DFT results

Calculations on the (010) surface plane of Cd3InCr8AsSe3S12 (No. 6) with r2SCAN yield a surface energy of 0.90 J/m². Calculations on the (102) surface of TiSe2S (P21/m) with r²SCAN+rVV10 yield a surface energy of 0.27 J/m². Calculations on the (11-20) surface of RbBaNiIrO6 (R-3m) with r2SCAN yield a surface energy of 0.73 J/m². Calculations on the (130) surface plane of Ti7Mn8Sn5 (No. 87) with r2SCAN yield a surface energy of 1.56 J/m². With r²SCAN+U, we obtain for the (110) surface of Ba2Fe3O6(O2) (C2) a surface energy of 0.75 J/m². With PBEsol, we obtain for the (110) surface plane of Co3MoN4 (No. 215) (no spin) a surface energy of 1.39 J/m². With r2SCAN, we obtain for the (10-1) surface plane of K14(Se3)(PO4)4 (No. 1) (remark: may be polar) a surface energy of 0.33 J/m². With r2SCAN, we obtain for the (110) surface of Fe4AlGeO8 (P213) a surface energy of 1.08 J/m². With r2SCAN, we obtain for the (110) surface plane of Pd2MnIn (No. 225) a surface energy of 1.20 J/m². With r2SCAN, we obtain for the (001) surface of Ca2ReO4 (Pbca) a surface energy of 0.98 J/m². Calculations on the (100) surface plane of FeSi (No. 14) with r2SCAN yield a surface energy of 1.96 J/m². Calculations on the (012) surface plane of NiPd2 (No. 62) with r2SCAN yield a surface energy of 1.69 J/m². Calculations on the (611) surface plane of Nb4P3 (No. 220) with r2SCAN yield a surface energy of 1.69 J/m². Calculations on the (101) surface plane of Ti2CrCoAs2 (No. 11) with r²SCAN+rVV10 yield a surface energy of 1.98 J/m². Calculations on the (102) surface plane of Rb5Zr4F21 (No. 4) with r²SCAN+rVV10 (remark: perhaps lowered by a distortion) yield a surface energy of 0.38 J/m². Calculations on the (111) surface plane of LiCdBi (No. 62) with r²SCAN+D4 yield a surface energy of 0.45 J/m². With PBEsol, we obtain for the (100) surface of ZrTaCo2 (P21/m) (no spin) a surface energy of 2.24 J/m². Calculations on the (110) surface plane of BiO2 (No. 15) with r2SCAN yield a surface energy of 0.65 J/m². With r2SCAN, we obtain for the (201) surface of L10 CrPt (P4/mmm) a surface energy of 2.31 J/m². Calculations on the (02-21) surface plane of Hf2ZrNi9 (No. 166) (no spin) with r2SCAN yield a surface energy of 2.39 J/m². Calculations on the (301) surface plane of CrH2 (No. 139) with r2SCAN yield a surface energy of 0.94 J/m². Calculations on the (21-31) surface plane of Mn6Si2B (No. 189) with r2SCAN yield a surface energy of 2.06 J/m². Calculations on the (101) surface plane of FeNi3GaGe3 (No. 6) with PBEsol yield a surface energy of 1.64 J/m². Calculations on the (411) surface of Fe5Al4 (I4/mmm) with r2SCAN yield a surface energy of 1.85 J/m². With r2SCAN, we obtain for the (210) surface plane of antiperovskite Fe4N a surface energy of 2.03 J/m². Calculations on the (02-21) surface plane of Zn2Co3IrS8 (No. 166) (no spin) with r2SCAN (remark: may be polar) yield a surface energy of 1.05 J/m². With r2SCAN, we obtain for the (101) surface plane of Mn4Ni2Cu2N (No. 139) (remark: perhaps lowered by a distortion) a surface energy of 1.74 J/m². Calculations on the (010) surface plane of Li3YMn2Zr2N6 (No. 8) with r2SCAN (remark: perhaps lowered by a distortion) yield a surface energy of 1.41 J/m². Calculations on the (100) surface plane of K2MgPb (No. 63) with r2SCAN yield a surface energy of 0.24 J/m². Calculations on the (201) surface plane of CdMnGeO4 (No. 62) with r²SCAN+U+rVV10 yield a surface energy of 1.15 J/m². With r2SCAN, we obtain for the (120) surface plane of enargite-type Cu3PSe4 a surface energy of 0.22 J/m². With r²SCAN+rVV10, we obtain for the (100) surface plane of VSI (No. 12) a surface energy of 0.15 J/m².